At the r²SCAN+rVV10 level, a random substitutional alloy of GeₓV₁₋ₓS (x = 0.625) in Pnma, No. 62 shows a mean sizes of spin moments in atomic spheres (V) of 2.40 μB. At the r²SCAN+rVV10 level, a random substitutional alloy of MoₓHf₁₋ₓSe₂ (x = 0.75) in R3m, No. 160 shows a mean sizes of spin moments in atomic spheres (Mo) of 0.11 μB. According to r²SCAN+U, a random substitutional alloy of BiₓSc₁₋ₓFeO₃ (x = 0.25) in R3c, No. 161 has a mean sizes of spin moments in atomic spheres (Fe) of 3.89 μB. At the DFT-r2SCAN level, a random alloy of Ti5Ge2.25Ga0.75 in P63/mcm shows a mean sizes of spin moments in atomic spheres (Ti) of 0.07 μB. According to r²SCAN+rVV10, a random substitutional alloy of NbSeS in P6₃/mmc, No. 194 has a mean sizes of spin moments in atomic spheres (Nb) of 0.43 μB. At the DFT-r2SCAN level, a random substitutional alloy of GdGaₓSc₁₋ₓO₃ (x = 0.875) in Pnma, No. 62 shows a mean sizes of spin moments in atomic spheres (Gd) of 6.86 μB. At the DFT-r2SCAN level, a random substitutional alloy of MnₓFe₁₋ₓSn₂ (x = 0.25) in I4/mcm, No. 140 shows a mean sizes of spin moments in atomic spheres (Fe) of 2.49 μB and a mean sizes of spin moments in atomic spheres (Mn) of 3.31 μB. At the r²SCAN+U level, a random substitutional alloy of YₓGd₁₋ₓTiO₃ (x = 0.25) in Pnma, No. 62 shows a mean sizes of spin moments in atomic spheres (Gd) of 6.82 μB and a mean sizes of spin moments in atomic spheres (Ti) of 0.67 μB. According to r²SCAN+U, a random substitutional alloy of VₓTi₁₋ₓO₂ (x = 0.9) in Pnma, No. 62 has a mean sizes of spin moments in atomic spheres (V) of 0.80 μB. According to DFT-r2SCAN, a random substitutional alloy of TiₓTa₁₋ₓFe₂ (x = 0.5) in P6₃/mmc, No. 194 has a mean sizes of spin moments in atomic spheres (Ti) of 0.94 μB, a mean sizes of spin moments in atomic spheres (Ta) of 0.40 μB and a mean sizes of spin moments in atomic spheres (Fe) of 2.48 μB. According to r²SCAN+U, a random substitutional alloy of CaₓY₁₋ₓVO₃ (x = 0.375) in Pnma, No. 62 has a mean sizes of spin moments in atomic spheres (V) of 1.25 μB. According to r²SCAN+U, a random substitutional alloy of NiMnₓRh₁₋ₓF₆ (x = 0.5) in R3̄, No. 148 has a mean sizes of spin moments in atomic spheres (Ni) of 1.75 μB, a mean sizes of spin moments in atomic spheres (Mn) of 2.57 μB, a mean sizes of spin moments in atomic spheres (Rh) of 0.59 μB and a mean sizes of spin moments in atomic spheres (F) of 0.05 μB.